According to transition-state theory on ωB97M-V//r2SCAN+rVV10, the reaction H2(g) + Cl* → H* + HCl(g) (exchange with a surface group; the two bonds swap partners) at a surface Si atom on Cl-terminated Si(001)-(2×1) (2.36 nm² slab cell) (remark: not checked against measurements) has a log10 of the rate in s⁻¹ per unoccupied site for gas-phase reactant at 1 Torr crossing the barrier at 400 °C of -11.3, a log10 of the rate in s⁻¹ per unoccupied site for gas-phase reactant at 1 Torr crossing the barrier at 600 °C of -7.7, a log10 of the rate in s⁻¹ per unoccupied site for gas-phase reactant at 1 Torr crossing the barrier at 800 °C of -5.5 and a log10 of the rate in s⁻¹ per unoccupied site for gas-phase reactant at 1 Torr crossing the barrier at 1000 °C of -3.9.
According to transition-state theory on RPBE//r2SCAN+rVV10, the reaction GeH4(g) + Cl* → H* + GeH3Cl(g) (exchange with a surface group; the two bonds swap partners) at a surface Ge atom next to Si on Cl-terminated Si(001)-(2×1) (2.36 nm² slab cell) (remark: not checked against measurements) has a log10 of the rate in s⁻¹ per unoccupied site for gas-phase reactant at 1 Torr crossing the barrier at 400 °C of -13.1, a log10 of the rate in s⁻¹ per unoccupied site for gas-phase reactant at 1 Torr crossing the barrier at 600 °C of -9.4, a log10 of the rate in s⁻¹ per unoccupied site for gas-phase reactant at 1 Torr crossing the barrier at 800 °C of -7.1 and a log10 of the rate in s⁻¹ per unoccupied site for gas-phase reactant at 1 Torr crossing the barrier at 1000 °C of -5.4.
At the transition-state theory on r2SCAN+rVV10 level, the reaction NH3(g) + H* → NH2* + H2(g) (exchange with a surface group; the two bonds swap partners) at a surface Si atom at a step's edge on bilayer-stepped 4H-SiC(000-1):H surface (2.62 nm² slab cell) (remark: not checked against measurements) shows a log10 of the rate in s⁻¹ per unoccupied site for gas-phase reactant at 1 Torr crossing the barrier at 1100 °C of -4.6, a log10 of the rate in s⁻¹ per unoccupied site for gas-phase reactant at 1 Torr crossing the barrier at 1350 °C of -3.1 and a log10 of the rate in s⁻¹ per unoccupied site for gas-phase reactant at 1 Torr crossing the barrier at 1600 °C of -2.1.
At the transition-state theory on HSE06-D3(BJ)//r2SCAN+rVV10 level, the reaction O-SiMe2(NMe2)* + O3 → O-SiMe(NMe2)(CH2-OOOH)* (oxidant's insertion; following O-H* + SiMe2(NMe2)2 → O-SiMe2(NMe2)* + HNMe2; the grafted Si is bonded to one O of the surface) on alpha-cristobalite SiO2 (101) surface, single silanol coverage 4.9 /nm² (1.63 nm² slab cell) (remark: not checked against measurements; one determinant describes ozone poorly) shows a log10 of the rate in s⁻¹ per unoccupied site for gas-phase reactant at 1 Torr crossing the barrier at 100 °C of -4.8, a log10 of the rate in s⁻¹ per unoccupied site for gas-phase reactant at 1 Torr crossing the barrier at 200 °C of -3.3, a log10 of the rate in s⁻¹ per unoccupied site for gas-phase reactant at 1 Torr crossing the barrier at 300 °C of -2.3 and a log10 of the rate in s⁻¹ per unoccupied site for gas-phase reactant at 1 Torr crossing the barrier at 400 °C of -1.5.